DFT results

Calculations on interstitial H in amorphous In-Zn oxide (In:Zn = 2:1) (168-atom sample no. 7, Fermi level at the conduction band minimum, against ½H2) with DFT-r2SCAN (remark: a learned potential made the glass; the activation energy is too high, to judge by measurements) yield a ΔEf(min) + ΔEm(long-range) for charge state +1 of -0.27 eV. Calculations on adsorbed atomic S on the (111) surface of Ag [Fm-3m] (unreconstructed, with the A step (close-packed, with a square microfacet), on the vicinal (557) surface with terraces 14.1 Å wide, one S per 8.6 Å of step, with S at the step, in an hcp hollow, bonded to 1 Ag of the step's foot and 2 Ag of the terrace) with DFT-PBEsol (remark: not checked against measurements; on a coarse k-mesh; may be a saddle) yield an energy relative to the most stable step site of 0.48 eV.